Computed values

Q: What does r2SCAN on HSE06 geometries give for Mg on Al's site in α-Al2O3 (R-3c) (charge +1, spin 1, about C1 symmetry, nucleus: O with 4 Al at 1.87 to 2.02 Å, 2.48 Å from the atom with the most spin) (remark: in a test radical the isotropic part was over 25% off the all-electron value)?
A: The isotropic hyperfine parameter a for ¹⁷O is -12.3 MHz and the electron–nuclear dipolar coupling constant T for ¹⁷O (A∥ = A_iso + 2T) is -13.8 MHz.

Task: estimate the LAK + Landauer transport result for C at the asymmetric 61.9° grain boundary (1 -5 5)/(-7 -1 1) (Σ17) in bcc Mo (lowest-energy structure located, 1.41 solutes per nm²) (remark: the same calculation in r2SCAN missed its lab check on pure metals' clean boundaries).
Answer: solute contribution to the specific grain boundary resistance 0.111 fΩ m², specific resistance 1.14 fΩ m², mean electron reflection probability for incidence from the (1 -5 5) grain 55.7 %, mean electron reflection probability for incidence from the (-7 -1 1) grain 58.2 % and G/A (Landauer) 0.5012 ×10¹⁵ S/m²

Q: What does RPBE give for two layers of pseudomorphic Zn on Cu(111) (remark: the added element's arrangement is assumed)?
A: The work function is 4.07 eV.

Task: estimate the HSE06 on r2SCAN geometries result for an O atom (bonded to 2 In, 1 Ga and 1 Zn at 1.88 to 2.19 Å) in non-crystalline In–Ga–Zn oxide with [In]:[Ga]:[Zn] = 3:1:2 (undefected host, quenched structure no. 7) (remark: such values missed their lab check; a learned potential made the glass).
Answer: C_Q (e²qQ/h) of ¹⁷O 2.53 MHz

Task: estimate the scalar-relativistic CCSD(T) result for a pair of neutral He and Se atoms in vacuum (lowest-energy electronic solution found, vs. two non-interacting atoms) (remark: not checked against measurements).
Answer: potential energy of interaction with the atoms 0.07 Å apart 8232.4 eV, potential energy of interaction with the atoms 0.1 Å apart 4822.8 eV, potential energy of interaction with the atoms 0.125 Å apart 3360.3 eV, potential energy of interaction with the atoms 0.15 Å apart 2442.7 eV, potential energy of interaction with the atoms 0.2 Å apart 1394.4 eV and potential energy of interaction with the atoms 0.25 Å apart 860.8 eV

Task: estimate the r2SCAN meta-GGA result for one He atom captured by the Al monovacancy in Al3Sc (Pm-3m) (remark: not checked against measurements).
Answer: log₁₀ cv for 50% He trapping at 100 °C (cv in vacancies per host atom) -24.4, log₁₀ cv for 50% He trapping at 400 °C (cv in vacancies per host atom) -14.0 and log₁₀ cv for 50% He trapping at 800 °C (cv in vacancies per host atom) -9.2

Task: estimate the r2SCAN+rVV10 result for the reaction Hf-O + H2O → Hf-OH + H-O of one molecule with one Hf-O bond in HfAl2O5 in the amorphous state (one typical site with d(Hf–O) = 2 Å, CN(attacked Hf) = 7 O, CN(leaving O) = 1 Al + 2 Hf, angles at O = 103° and 121° to this bond) (remark: this method missed its lab check on reaction energies; a learned potential made the glass; other bonds change too; the search is unsure in glasses with a metal; the attacked bond doesn't fully break).
Answer: change in Gibbs free energy on reaction at 1 bar per gaseous species and 25 °C 0.61 eV, change in Gibbs free energy on reaction at 1 bar per gaseous species and 400 °C 1.27 eV and change in Gibbs free energy on reaction at 1 bar per gaseous species and 900 °C 2.12 eV

Q: What does G₀W₀@r2SCAN + r2SCAN relaxation energies give for a Cr substitutional on Ga in corundum-type Ga2O3 (remark: less sure for a partly filled d or f shell; the host's gap may be too narrow; not converged with the cell's size; not checked against measurements)?
A: The triple donor level (3+/2+) above Ev is 1.00 eV.